Calculated properties

Q: What does r²SCAN molecular dynamics give for the recoil ejection of MoO from the surface of ML MoS$_{2}$:O (O in place of S, 8.6 per nm²) (E$_{kick}$ = 18.8 eV away from the surface along its normal, on MoO as a whole incl. bridging ligands, single run, 3 Mo-S, 2 Mo-O and 2 O-Mo anchoring bonds, Mo 1.63 Å below the topmost atom, 1.40 nm² cell, 0 K)?
A: The force pulling the MoO fragment back toward the surface at 86.98 fs is 3.33 eV/Å, the force pulling the MoO fragment back toward the surface at 107.1 fs is 1.14 eV/Å, the force pulling the MoO fragment back toward the surface at 129.14 fs is 0.47 eV/Å, the force pulling the MoO fragment back toward the surface at 153.56 fs is 0.57 eV/Å, the force pulling the MoO fragment back toward the surface at 179.08 fs is 0.26 eV/Å and the force pulling the MoO fragment back toward the surface at 206.17 fs is 0.29 eV/Å.